Computed values

HfF4(100), reaction Hf* + F* + HCOOH(g) → Hf(HCOO)* + HF(g) at a top Hf atom (originally bonded to 6 F), 1.52 nm² surface cell | RPBE//r2SCAN+rVV10 (remark: not checked against measurements) | energy of reaction for ligand uptake 0.35 eV
Mo(110), with half a layer of O in threefold hollows (2×1), surface O atom (bonded to 3 Mo, and to Si of the adsorbate; 0.3 Å above the adsorbate-free surface's top heavy atom) beside reacted Si(nPr)Cl3 (split into C3H7Cl2Si (on O) and Cl (on Mo)), coverage 0.89 per nm² | RPBE ΔSCF on r2SCAN+rVV10 geometries (remark: its lab check passed, but had no case like this; other products may be lower) | EB(O 1s) (EF = 0, calibrated to one experimental line) 531.73 eV
amorphous SiO2 with 4.1 F per nm², etch step (*O)2SiF2 + CHF3(g) → (*O)SiF3 + *OCHF2 (CHF3 breaking the Si-O back bond), at the Si that starts bonded to F at 1.56, F at 1.58, O at 1.60 and O at 1.61 Å, whose 1.61 Å bond breaks, 1.45 nm² cell | r2SCAN+rVV10 (remark: one patch of a glass that a learned potential made; one site of one small amorphous model; the surface is metastable, as it has a lower form; so low a frequency is only rough) | lower limit on the imaginary-mode frequency νi at the saddle point 175 cm⁻¹
boron at the coincidence-lattice interface between the (001) faces of W and TiN, most stable interstitial site, one solute atom per 0.80 nm², matched at 8:9 surface cells, rotated by 45°, TiN strained by -0.2% and -0.2% | r2SCAN (remark: not checked against measurements; an idealized interface, with no sites tried inside the TiN) | solute segregation energy, referenced to an interstitial site in bulk W (negative values favour segregation) -4.18 eV
bixbyite In2O3 in Ia-3, interstitial Cu, charge +1, no free-carrier scattering, 1e20 defects/cm³, 300 K, relaxation-time approximation | PBEsol (partly with r2SCAN force constants) + T-matrix and Boltzmann transport (remark: the same calculation in r2SCAN missed its lab check on dopants that give free carriers; the defect's scattering is probably a little low; rough, as an atom is too loosely held to be harmonic) | frequency below which phonons carry 50% of the heat 2.0 THz | phonon MFP Λ at κ_cum/κL = 50% 30 nm
InGaZnO4 (amorphous, low density, 5.53 g/cm³), O atom (bonded to 2 In and 1 Ga; 2.78 Å from the defect) at an O vacancy holding one H (charge -1; as H on metal; the missing O was bonded to 3 In and 1 Ga; nearest metals Zn at 1.4 Å, In at 1.8 Å, In at 2.3 Å, Ga at 3.0 Å and Ga at 3.5 Å) | HSE06 on r2SCAN geometries (remark: such values missed their lab check; a learned potential made the glass; metals trap two of the electrons, and in HSE06 such forms are almost never as stable as charge +1; includes a lasting rearrangement of the glass; the sign means little, as η is near 1) | NQCC C_Q for ¹⁷O -4.82 MHz
2×1-reconstructed (100) face of germanium with each row consisting of identically oriented OH–Ge–Ge–H dimers, band of the symmetric C-H stretch of CH3 bonded to C (3 modes per cell) at the reacting site after the step O-H* + Hf(NEtMe)4 → O-Hf(NEtMe)3* + HNEtMe, cell area 1.3 nm² | rev-vdW-DF2 (remark: the product may have lower forms) | ω_harm (intensity-weighted mean) 2930 cm⁻¹
monoclinic HfO2, complex of Ti replacing Hf and an O interstitial (Ti_Hf–O_i), charge 0, on the O site with 3 Hf at 2.04 to 2.14 Å, atom: O with 1 O at 1.49 Å and 2 Hf at 2.16 to 2.17 Å, part of the defect | r2SCAN | ground-state q_Bader(O) -0.70 e
the gas-phase dissociative electron attachment e⁻ + c-C5HF7 → C5F7⁻ (SMILES FC1=[C]C(F)(F)C(F)(F)C1(F)F) + H, parent molecule: 1,3,3,4,4,5,5-heptafluorocyclopentene | r2SCAN-D4//ωB97X-D3(BJ) (remark: not checked against measurements) | 0 K thermochemical threshold energy 1.62 eV
a 2-atom W cluster on Cu(100), lowest form found, unreacted with the surface | PBEsol (remark: the same calculation in r2SCAN+rVV10 missed its lab check) | Eb = [n E_adatom/slab − E_cluster/slab − (n − 1) E_slab]/n 1.79 eV | dissociation energy for loss of one atom as an isolated adatom 3.58 eV | energy per atom relative to the bulk metal 3.20 eV | E_bind per atom, free-atom reference (positive = stable) 5.94 eV
the reaction cyclo[C(CH3)N(CH3)SiHN(CH3)]* → SiHN(C(CH3)(NCH3))(CH3)* on Ir(111) | harmonic transition-state theory on rev-vdW-DF2 (remark: this method missed its lab check on barriers) | log10 k_fwd (s⁻¹) at 200 °C 4.7 | log10 k_fwd (s⁻¹) at 300 °C 6.2 | log10 k_fwd (s⁻¹) at 400 °C 7.3 | decadic logarithm of the backward rate coefficient in s⁻¹ at 300 °C 6.2
the gas-phase reaction Cu(acac)(vtms) → Cu(acac) + SiMe3(vinyl), acac: acetylacetonato, vtms: vinyltrimethylsilane | ωB97M(2)//PBE0-D3(BJ) (remark: this method missed its lab check) | bond strength as the dissociation enthalpy at T = 298 K 187.6 kJ mol⁻¹
hydroxylated (-111) surface of monoclinic ZrO2 with 4.5 bridging OH groups per nm², O atom (in C6H18N3O3Zr; bonded to H and O; accepting an H bond from O, donating an H bond to O) of the adsorbed product of the step O-Zr(NMe2)3* + O3 → O-Zr(NMe2)2(NMeCH2-OOOH)* (earlier: Zr(NMe2)4 binds at O-H and loses NMe2 as HNMe2), adsorbed at an areal density of 0.75/nm² | HSE06 ΔSCF on r2SCAN+rVV10 geometries (remark: not checked against measurements; the product may have lower forms; less sure, as electrons probably drifted into a level that the hole pulls down) | BE(O 1s) − BE(O 1s, O bonded to O in O3 gas) -2.79 eV
amorphous indium gallium zinc oxide with an atomic ratio of In:Ga:Zn = 3:2:1, O atom (neighbours Ga at 1.92 Å (which has 4 O), In at 2.16 Å (5 O), In at 2.17 Å (6 O), In at 2.31 Å (5 O); 1.73 Å from the defect) at an O vacancy holding one H (charge -1; as H on metal; the missing O was bonded to 2 In and 2 Ga; nearest metals In at 2.0 Å, In at 2.3 Å, Ga at 2.3 Å, Ga at 2.3 Å and In at 2.9 Å) | LAK ΔSCF on r2SCAN geometries (remark: not checked against measurements; a learned potential made the glass; it may ionize in a larger cell; metals trap two of the electrons, and in HSE06 such forms are almost never as stable as charge +1; without the cell's charged background, about 0.2 eV higher per unit of positive charge) | core-electron binding energy shift ΔCEBE of O 1s from the O mean in the defect-free film -0.23 eV
bare Ru(0001), surface Ru atom (bonded to H and 9 Ru, and to C of the adsorbate; level with the adsorbate-free surface's top heavy atom; one of 4 alike) beside intact adsorbed Mo(C6H6)2, coverage 0.99 per nm² | r2SCAN on r2SCAN+rVV10 geometries (remark: partly dissociated, with a bond stretched by over 18%; at best metastable, as a reacted form is lower) | Bader atomic charge q(Ru) in the electronic ground state 0.01 e | Bader charge of Ru with the core hole (hole charge included) -0.26 e | range (max − min) of Ru 3d5/2 shifts over like atoms in the initial-state approximation 0.07 eV
H-terminated Si(110) (apart from the reaction site), band of the wag of SiH2 bonded to Ge and Si (one mode per cell) at the reacting site after the step Si2H6(g) → Si2H5* + H* (at two bonded surface atoms (bare Ge and bare Ge)), cell area 1.3 nm² | rev-vdW-DF2 (remark: not checked against measurements; the product may have lower forms) | integrated IR absorption intensity per cell, polarised along the surface normal 71 km/mol